DFT results

Compound; Symmetry; Functional; Result
cubic lanthanum zirconate; Fd-3m; an optimally tuned hybrid (PBE-based, with a spin-orbit correction); theoretical excess of the least direct gap over the band gap, by the optimally tuned hybrid 0.00 eV
MgHgCd2S4; I-42m; an optimally tuned hybrid (PBE-based, with a spin-orbit correction); theoretical excess of the least direct gap over the band gap, by the optimally tuned hybrid 0.00 eV
hexagonal rubidium zinc arsenide (RbZnAs); P-6m2; an optimally tuned hybrid (PBE-based, with a spin-orbit correction); theoretical excess of the least direct gap over the band gap, by the optimally tuned hybrid 0.09 eV
ZnInGaO4; R3m; an optimally tuned hybrid (PBE-based, with a spin-orbit correction); theoretical excess of the least direct gap over the band gap, by the optimally tuned hybrid 0.00 eV
monoclinic calcium titanium oxide (Ca2Ti3O8); C2/m; an optimally tuned hybrid (PBE-based); "theoretical excess of the least direct gap over the band gap, by the optimally tuned hybrid 0.22 eV; tuned share of exact exchange at short range 23.6 %; spread of the Wannier function that it's tuned on 1.12 Å²"
orthorhombic strontium indium phosphide (Sr3InP3); Pnma; an optimally tuned hybrid (PBE-based, with a spin-orbit correction); theoretical excess of the least direct gap over the band gap, by the optimally tuned hybrid 0.00 eV
defect chalcopyrite zinc gallium telluride; I-4; an optimally tuned hybrid (PBE-based, with a spin-orbit correction); theoretical excess of the least direct gap over the band gap, by the optimally tuned hybrid 0.19 eV
cubic cesium indium fluoride (CsInF3); Fm-3m; an optimally tuned hybrid (PBE-based, with a spin-orbit correction); theoretical excess of the least direct gap over the band gap, by the optimally tuned hybrid 0.36 eV